Calculated properties

* solution-phase equilibrium HO2⁻ + [Cd(H2O)7]²⁺ ⇌ [Cd(HO2)(H2O)5]⁺ + 2 H2O (solvent: water), ligand, in any protonation state: peroxide: PBE0-D3(BJ)/SMD//B3LYP-D4 with no outer waters (remark: the same calculation in ωB97M-V/SMD missed its lab check; the method's mean absolute error on like measurements is 8.8 log units; a structure keeps a stray imaginary mode) log₁₀ K_bind (25 °C) 11.1
* complexation equilibrium [Hg(H2O)6]²⁺ + C2O4²⁻ ⇌ [Hg(C2O4)(H2O)3] + 3 H2O in water, ligand, in any protonation state: oxalate: ωB97M-V/C-PCM//B3LYP-D4 with no outer waters (remark: the same calculation in ωB97M-V/SMD missed its lab check) log₁₀ K_bind (25 °C) 20.0
* aqueous complexation reaction [Al(H2O)6]3+ + C2H6O2 = [Al(C2H6O2)(H2O)5]3+ + H2O, ligand, in any protonation state: ethylene glycol: ωB97M-V/SMD//B3LYP-D4 with no outer waters (remark: this method missed its lab check; the method's mean absolute error on like measurements is 8.1 log units) log₁₀ K_bind (25 °C) 1.1, standard-state reaction Gibbs free energy (25 °C) -6.0 kJ mol⁻¹
* the aqueous equilibrium [CoF3(H2O)3]⁻ + F⁻ ⇌ [CoF4(H2O)2]²⁻ + H2O: PBE0-D3(BJ)/SMD//B3LYP-D4 with 12 explicit outer waters (remark: the same calculation in ωB97M-V/SMD missed its lab check; the method's mean absolute error on like measurements is 2.2 log units) log₁₀ K_bind (25 °C) -7.2
* the aqueous equilibrium [Au(CH4N2S)(H2O)]⁺ + CH4N2S ⇌ [Au(CH4N2S)2]⁺ + H2O, ligand, in any protonation state: thiourea: ωB97M-V/SMD//B3LYP-D4 with 12 explicit outer waters plus a DLPNO-CCSD(T) correction found without them (remark: the same calculation in ωB97M-V/SMD missed its lab check; the method's mean absolute error on like measurements is 2.3 log units; a structure keeps a stray imaginary mode) log₁₀ K_bind (25 °C) 11.2
* formation of [Pd(C3H4N2)(OH)(H2O)2]⁺ from [Pd(H2O)4]²⁺ and C3H3N2⁻ with release of H2O in aqueous solution, ligand, in any protonation state: imidazole: PBE0-D3(BJ)/SMD//B3LYP-D4 with no outer waters (remark: the same calculation in ωB97M-V/SMD missed its lab check; the method's mean absolute error on like measurements is 8.8 log units) log₁₀ K_bind (25 °C) 32.9
* reaction [Mn(NH3)(H2O)6]²⁺ + NH3 ⇌ [Mn(NH3)2(H2O)4]²⁺ + 2 H2O in aqueous solution: LC-ωPBE-D3(BJ)/SMD//B3LYP-D4 with no outer waters (remark: the same calculation in ωB97M-V/SMD missed its lab check; the method's mean absolute error on like measurements is 8.8 log units) log₁₀ K_bind (25 °C) 9.5
* aqueous complexation reaction [Ru(H2O)6]3+ + N2H4 = [Ru(N2H4)(H2O)5]3+ + H2O, ligand, in any protonation state: hydrazine: LC-ωPBE-D3(BJ)/SMD//B3LYP-D4 with no outer waters (remark: the same calculation in ωB97M-V/SMD missed its lab check; the method's mean absolute error on like measurements is 8.8 log units) log₁₀ K_bind (25 °C) 14.1
* aqueous complexation reaction [Au(H2O)4]3+ + C2H3N3 = [Au(C2H3N3)(H2O)3]3+ + H2O, ligand, in any protonation state: 1,2,4-triazole: ωB97M-V/SMD//B3LYP-D4 with no outer waters (remark: this method missed its lab check; the method's mean absolute error on like measurements is 8.1 log units) log₁₀ K_bind (25 °C) 15.7, standard-state reaction Gibbs free energy (25 °C) -89.7 kJ mol⁻¹
* reaction [Cd(H2O)7]²⁺ + C2H8N2 ⇌ [Cd(C2H8N2)(H2O)4]²⁺ + 3 H2O in aqueous solution, ligand, in any protonation state: ethylenediamine: ωB97M-V/C-PCM//B3LYP-D4 with no outer waters (remark: the same calculation in ωB97M-V/SMD missed its lab check) log₁₀ K_bind (25 °C) 14.8
* Fe(CN)2(H2O)4+ + CN- = Fe(CN)3(H2O)3 + H2O (aqueous), ligand, in any protonation state: cyanide: r2SCAN-D4/SMD//B3LYP-D4 with 12 explicit outer waters (remark: the same calculation in ωB97M-V/SMD missed its lab check; the method's mean absolute error on like measurements is 1.9 log units) log₁₀ K_bind (25 °C) 16.8
* reaction [Mn(H2O)6]²⁺ + C2H7NO ⇌ [Mn(C2H7NO)(H2O)4]²⁺ + 2 H2O in aqueous solution, ligand, in any protonation state: ethanolamine: ωB97M-V/C-PCM//B3LYP-D4 with no outer waters (remark: the same calculation in ωB97M-V/SMD missed its lab check) log₁₀ K_bind (25 °C) 6.4
* the aqueous equilibrium [MoF5(H2O)]⁻ + F⁻ ⇌ [MoF6]²⁻ + H2O: ωB97M-V/SMD//B3LYP-D4 with 12 explicit outer waters (remark: this method missed its lab check; the method's mean absolute error on like measurements is 1.8 log units) log₁₀ K_bind (25 °C) -0.7, standard-state reaction Gibbs free energy (25 °C) 3.8 kJ mol⁻¹
* the aqueous equilibrium [Cu(H2O)6]²⁺ + HO2⁻ ⇌ [Cu(HO2)(H2O)4]⁺ + 2 H2O, ligand, in any protonation state: peroxide: PBE0-D3(BJ)/SMD//B3LYP-D4 with no outer waters (remark: the same calculation in ωB97M-V/SMD missed its lab check; the method's mean absolute error on like measurements is 8.8 log units) log₁₀ K_bind (25 °C) 17.6
* solution-phase equilibrium H3SiO4⁻ + [Pb(H2O)6]²⁺ ⇌ [Pb(H3SiO4)(H2O)3]⁺ + 3 H2O (solvent: water), ligand, in any protonation state: silicate: ωB97M-V/C-PCM//B3LYP-D4 with no outer waters (remark: the same calculation in ωB97M-V/SMD missed its lab check) log₁₀ K_bind (25 °C) 18.1
* formation of [Ru(CH3N5)2(OH)2(H2O)2]⁺ from [Ru(CH3N5)(OH)(H2O)4]²⁺ and CH2N5⁻ with release of H2O in aqueous solution, ligand, in any protonation state: 5-aminotetrazolate: PBE0-D3(BJ)/SMD//B3LYP-D4 with 12 explicit outer waters (remark: the same calculation in ωB97M-V/SMD missed its lab check; the method's mean absolute error on like measurements is 2.2 log units) log₁₀ K_bind (25 °C) 6.6
* the aqueous equilibrium [Hg(H2O)6]²⁺ + C3H2O4²⁻ ⇌ [Hg(C3H3O4)(OH)(H2O)2] + 3 H2O, ligand, in any protonation state: malonate: ωB97M-V/SMD//B3LYP-D4 with 12 explicit outer waters plus a DLPNO-CCSD(T) correction found without them (remark: the same calculation in ωB97M-V/SMD missed its lab check; the method's mean absolute error on like measurements is 2.3 log units) log₁₀ K_bind (25 °C) 8.8
* the aqueous equilibrium [Fe(H2O)6]²⁺ + C2H4NO2⁻ ⇌ [Fe(C2H4NO2)(H2O)4]⁺ + 2 H2O, ligand, in any protonation state: glycinate: r2SCAN-D4/SMD//B3LYP-D4 with no outer waters (remark: the same calculation in ωB97M-V/SMD missed its lab check; the method's mean absolute error on like measurements is 8.8 log units) log₁₀ K_bind (25 °C) 12.9
* formation of [Fe(C2H2N3)(H2O)5]⁺ from [Fe(H2O)6]²⁺ and C2H2N3⁻ with release of H2O in aqueous solution, ligand, in any protonation state: 1,2,4-triazole: ωB97M-V/SMD//B3LYP-D4 with no outer waters (remark: this method missed its lab check; the method's mean absolute error on like measurements is 8.1 log units) log₁₀ K_bind (25 °C) 8.1, standard-state reaction Gibbs free energy (25 °C) -46.3 kJ mol⁻¹
* solution-phase equilibrium C2H3O2⁻ + [Ba(H2O)9]²⁺ ⇌ [Ba(C2H3O2)(H2O)7]⁺ + 2 H2O (solvent: water), ligand, in any protonation state: acetate: PBE0-D3(BJ)/SMD//B3LYP-D4 with 12 explicit outer waters (remark: the same calculation in ωB97M-V/SMD missed its lab check; the method's mean absolute error on like measurements is 2.2 log units) log₁₀ K_bind (25 °C) 1.7
* complexation reaction [Ru(H2O)6]³⁺ + C2O4²⁻ = [Ru(C2O4)(H2O)4]⁺ + 2 H2O in water, ligand, in any protonation state: oxalate: r2SCAN-D4/SMD//B3LYP-D4 with 12 explicit outer waters (remark: the same calculation in ωB97M-V/SMD missed its lab check; the method's mean absolute error on like measurements is 1.9 log units) log₁₀ K_bind (25 °C) 13.9
* aqueous equilibrium [Fe(CN)5(H2O)]³⁻ + CN⁻ ⇌ [Fe(CN)6]⁴⁻ + H2O, ligand, in any protonation state: cyanide: r2SCAN-D4/SMD//B3LYP-D4 with no outer waters (remark: the same calculation in ωB97M-V/SMD missed its lab check; the method's mean absolute error on like measurements is 8.8 log units; a species may have a lower form) log₁₀ K_bind (25 °C) 13.1
* the aqueous equilibrium [Ga(H2O)6]³⁺ + C2H7NO ⇌ [Ga(C2H7NO)(H2O)4]³⁺ + 2 H2O, ligand, in any protonation state: ethanolamine: r2SCAN-D4/SMD//B3LYP-D4 with no outer waters (remark: the same calculation in ωB97M-V/SMD missed its lab check; the method's mean absolute error on like measurements is 8.8 log units) log₁₀ K_bind (25 °C) 9.4
* the aqueous equilibrium [Ni(H2O)6]²⁺ + C6H8N3O2⁻ ⇌ [Ni(C6H8N3O2)(H2O)3]⁺ + 3 H2O, ligand, in any protonation state: L-histidinate: ωB97M-V/SMD//B3LYP-D4 with no outer waters (remark: this method missed its lab check; the method's mean absolute error on like measurements is 8.1 log units) log₁₀ K_bind (25 °C) 22.1, standard-state reaction Gibbs free energy (25 °C) -126.1 kJ mol⁻¹